B2GP-PLYP-D3(BJ)//ωB97X-D3(BJ) gives gaseous Bi(NMe2) (name: (dimethylamido)bismuth) (remark: not checked against measurements; a ground state's spin is unsure; spin-contaminated) an adiabatic IP of 6.94 eV.
rev-vdW-DF2 predicts that SiH3OC(CH3)(CHC(CH3)(O)) adsorbed on Co/Si-terminated CoSi(100) (remark: a lower, chelated state may have been missed) has an O–Si bond distance in the adsorbate of 1.75 Å and a length of the longest Si-H bond within the adsorbed species of 1.90 Å.
scalar-relativistic PBE0 predicts that an isolated Al⁰–K⁰ atom pair (lowest electronic state found, relative to the separate atoms) (remark: not checked against measurements) has an interatomic potential energy U(r) at r = 0.4 Å of 1163.7 eV, an interatomic potential energy U(r) at r = 0.45 Å of 843.7 eV, an interatomic potential energy U(r) at r = 0.5 Å of 623.8 eV, an interatomic potential energy U(r) at r = 0.6 Å of 365.8 eV, an interatomic potential energy U(r) at r = 0.7 Å of 233.5 eV and an interatomic potential energy U(r) at r = 0.8 Å of 159.5 eV.
ωB97M-V/SMD//B3LYP-D4 gives the aqueous cleavage of the Si-O bond of Si(OH)2-O in the ring Si(OH)2O(SiH2O)4 (a cluster model of SiO2) by H3PO4 (3 further explicit waters, etchant at 1 mol/L, associative path) (remark: this method missed its lab check; in ωB97M-V/SMD it lies below a neighboring minimum, so is no barrier from that side) a first transition-state free energy referenced to the reactants at infinite separation (silicon–oxygen bond formation, 25 °C) of 48.4 kJ mol⁻¹.
LAK on r2SCAN geometries gives a Ga atom (bonded to 4 O at 1.82 to 1.90 Å) (the lower in coupling of 2 such) in amorphous indium-gallium oxide (1:1 In:Ga) (defect-free, quenched sample 4) (remark: such values missed their lab check; a learned potential made the glass) a C_Q (e²qQ/h) of ⁷¹Ga of -17.6 MHz.
r2SCAN on r2SCAN+rVV10 geometries predicts that a Ge atom (in Br2Ge; bonded to 2 Br, and to 3 Cu of the surface) of reacted GeBr4 (split into Br2Ge (on Cu) and 2 × Br (on Cu)) on bare (111)-oriented copper surface (coverage 1.14 per nm²) (remark: other products may be lower) has a Bader atomic charge q(Ge) in the electronic ground state of 0.55 e, a net Bader charge of the core-ionized germanium atom, core-hole charge included of 0.27 e and an adsorbate's uptake of Bader electrons in response to core ionisation (overstates the charge transfer) of 1.17.
detailed balance with unit sticking on optB88-vdW//rev-vdW-DF2 predicts that AlH2Cp adsorbed on Al/Sc-terminated Al3Sc(111) (remark: the same calculation in rev-vdW-DF2 missed its lab check on binding energies; some starts fell apart, so it may be short-lived) has a log10(k_des/s⁻¹) at 200 °C of -0.7, a log10(k_des/s⁻¹) at 300 °C of 2.5 and a log10(k_des/s⁻¹) at 400 °C of 4.7.
ωB97M-V/SMD//B3LYP-D4 predicts that aqueous-phase Si(OH)₃-F (before any attack on the bond shown by the dash) has a Wiberg bond index of the Si–F bond to the leaving group of 0.62, an intrinsic atomic orbital partial charge on the central silicon atom of 2.03 e, a net atomic charge of the leaving F from IAO population analysis of -0.59 e, an ε_HOMO of -11.903 eV and an ε_LUMO (orbital may be diffuse) of 0.567 eV.